According to r2SCAN, K$_2$SrBe$_2$F$_8$ (potassium strontium beryllium fluoride) (R-3m, rhombohedral) has a mean Bader charge (K) of 0.90 e, a mean Bader charge (Sr) of 1.76 e, a mean Bader charge (Be) of 1.78 e and a mean Bader charge (F) of -0.89 e.
According to r2SCAN, Mn3Ir (P21/m) has a mean Bader charge (Mn) of 0.53 e and a mean Bader charge (Ir) of -1.59 e.
According to r2SCAN+rVV10, C$_{11}$H$_7$ClFN$_3$O (Cc, monoclinic) has a mean Bader charge (C) of 0.44 e, a mean Bader charge (H) of 0.17 e, a mean Bader charge (O) of -1.22 e, a mean Bader charge (N) of -1.30 e, a mean Bader charge (Cl) of -0.24 e and a mean Bader charge (F) of -0.69 e.
According to r2SCAN+rVV10, C$_{30}$H$_{30}$CoN$_4$O$_{10}$ (P-1, triclinic) has a mean Bader charge (N) of -0.24 e, a mean Bader charge (H) of 0.10 e, a mean Bader charge (Co) of 1.43 e, a mean Bader charge (C) of 0.16 e and a mean Bader charge (O) of -0.83 e.